crystal & case & theory & remark & Bader charge of Ru (ground state) [e] & Bader charge of Ru (with the core hole, counting its charge) [e] & range of the initial-state Ru 3d5/2 shifts over the like atoms (highest less lowest) [eV] \\
\hline
bare Ru(0001) & surface Ru atom (bonded to 9 Ru, and to N of the adsorbate; 0.1 Å above the adsorbate-free surface's top heavy atom; one of 3 alike) beside the adsorbed product of the step NMe2* → NMe* + CH3* (earlier: NMe2 is adsorbed alone), coverage 0.99 per nm² & r²SCAN on r²SCAN+rVV10 geometries & the product may have lower forms & 0.17 & -0.14 & 0.08 \\